Simulation summary

amorphous gallium zinc oxide with an atomic Ga:Zn ratio of 1:1, Ga atom (neighbours O at 1.85, 1.85 and 1.85 Å; nearest metal Ga at 2.80 Å; 1.7 Å from the defect) with the most spin in its sphere at an O vacancy (charge +1; the missing O was bonded to 2 Ga and 2 Zn; nearest metals Ga at 1.7 Å, Zn at 2.0 Å, Ga at 2.5 Å, Zn at 2.7 Å and Zn at 2.9 Å); HSE06 on r2SCAN geometries (remark: not checked against measurements; a learned potential made the glass; this method's Ga and In couplings were 30 to 70% too small in two measured radicals; the isotropic part lacks core polarization; this form is never the stable one in HSE06); A_iso(⁶⁹Ga): 1896 MHz; smallest-magnitude principal value of the ⁶⁹Ga hyperfine tensor: 1825 MHz; ⁶⁹Ga HFC tensor principal value of intermediate magnitude: 1828 MHz; ⁶⁹Ga hyperfine principal value (largest in magnitude): 2035 MHz
reaction Mo((CH3)3CN)2(N(CH3)2)2* → Mo((CH3)3CN)2(CH3NCH2)(N(CH3)2)* + H* on Mo(110) precovered with 4.6 NH per nm², 1.75 nm² cell; harmonic transition-state theory on rev-vdW-DF2 (remark: this method missed its lab check on clean surfaces' barriers; may be too fast, as any rise to the separated fragments isn't counted); decadic logarithm of the forward rate coefficient in s⁻¹ at 200 °C: 10.1; decadic logarithm of the forward rate coefficient in s⁻¹ at 300 °C: 10.7; decadic logarithm of the forward rate coefficient in s⁻¹ at 400 °C: 11.1; log10 of the reactive sticking coefficient at 300 °C, neglecting site blocking by the layer: 0.0
freestanding (101)-oriented Hf0.5Zr0.5O2 thin film 6 cation layers thick, cut from the ferroelectric orthorhombic Pca2_1 phase, polar axis c, Hf and Zr in alternate planes, with 3 H2O taken up on each face and 1 × (H⁺ taken off on the positive face and H⁺ added on the negative face) per 37 Å² cell; r2SCAN+rVV10 (remark: not checked against measurements); distance between cation planes 1 and 2, counting from the positively polarised side: 1.695 Å; distance between cation planes 2 and 3, counting from the positively polarised side: 1.870 Å; distance between cation planes 3 and 4, counting from the positively polarised side: 1.812 Å; distance between cation planes 4 and 5, counting from the positively polarised side: 1.816 Å; distance between cation planes 5 and 6, counting from the positively polarised side: 1.790 Å
InGaZnO4 in the amorphous state, O atom (bonded to 1 In, 1 Ga and 1 Zn; 3.97 Å from the defect) at interstitial H (charge -1; as H on metal; nearest metals In at 1.8 Å, In at 2.0 Å, Ga at 2.7 Å, Zn at 2.7 Å and Zn at 3.0 Å); r²SCAN (remark: such values missed their lab check; a learned potential made the glass; usually not the lowest form at this charge; includes a lasting rearrangement of the glass); ¹⁷O QCC (C_Q): 4.30 MHz; EFG tensor asymmetry: 0.32
breaking of the Si-N bond by F⁻(aq) in silicon nitride modeled as the cluster Si(NHSiH3)2(OH)-NHSiH3, 3 further explicit waters, etchant at 1 mol/L, associative path; ωB97M-V/C-PCM//B3LYP-D4 (remark: this method missed its lab check; ωB97M-V's Si-N barriers are far below those from measured etch rates); Gibbs energy of activation at 25 °C taken as the largest increase from the reactants or any preceding minimum: 64.8 kJ/mol; common logarithm of the transition-state theory (TST) rate per bond per second in 1 molar etchant at 25 °C: 1.4
monoclinic HfO2 [P21/c], N on O's site, on the O site with 3 Hf neighbours at a mean 2.08 Å, net spin 1 μB at charge +2 and 0 μB at charge +1, in a metastable form at charge +1; DD-r2SCAN (remark: it has rearranged away from the named sites; one charge is never the lowest (negative U); such values missed their lab check); relaxation energy in charge state +2, from the equilibrium geometry of charge state +1: 1.75 eV; Huang–Rhys factor for lattice relaxation after the charge-state change +1 → +2, evaluated in charge state +2: 67; energy of the effective phonon mode at charge +2, 1D configuration coordinate for the +2/+1 transition: 23 meV; relaxation energy in charge state +1, from the equilibrium geometry of charge state +2: 1.37 eV; Huang–Rhys factor for lattice relaxation after the charge-state change +2 → +1, evaluated in charge state +1: 48; energy of the effective phonon mode at charge +1, 1D configuration coordinate for the +2/+1 transition: 24 meV
F-43m GaAs host with germanium incorporated at 3.7% of the arsenic lattice positions (8.1×10²⁰ cm⁻³), periodic array of neutral dopants, at the undoped r2SCAN lattice, no spin-orbit coupling; r²SCAN (remark: not checked against measurements); depth of the Fermi level below the VBM: 0.250 eV; CBM position above E_F: 1.093 eV
Cu [Fm-3m], interstitial O at the coherent twin boundary on (111); PBEsol on r2SCAN geometries (remark: not checked against measurements); ΔE_seg, most favourable site in the fault, negative values favouring segregation: -0.142 eV
single Rh atom on free-standing monolayer 1H-WS2 with a V_WS3 vacancy complex (one W and three neighbouring S, cut from the upper face); rev-vdW-DF2 on r2SCAN+rVV10 geometries (remark: not checked against measurements; leaving the opening costs more); top-to-bottom penetration barrier (E_b) from the as-landed adsorbed state: 1.02 eV; crossing barrier from the lower face to the upper face, with the landed adatom as initial state: 1.02 eV
monoclinic (P21/c) HfO2 with La on 6.25% of the cation sites and compensating vacancies on 1.56% of the O sites, clamped to the polar phase's (111) plane at -3% biaxial strain, in its own lowest orientation, one quasi-random Hf30La2O63 cell; GGA-PBEsol (remark: not checked against measurements); calculated energy gap (counting any defect levels): 3.4 eV
precursor complex for the gas-phase SiH4 + GeH2 → GeH3SiH3 insertion, singlet; ωB97X-D3(BJ); ΔS with respect to the free reactants at 298 K and 1 bar: -114.8 J/(mol K); Hirshfeld fragment charge (first reactant): 0.10 e
surface reaction SiCl3N(CH3)2_ads → N(CH3)2_ads + SiCl3_ads on TaSi2(10-12), Si termination; rev-vdW-DF2 (remark: this method missed its lab check); forward barrier E_a,fwd, referenced to the adsorbed reactant: 1.18 eV; transition-state energy relative to the gas-phase reactant: 0.45 eV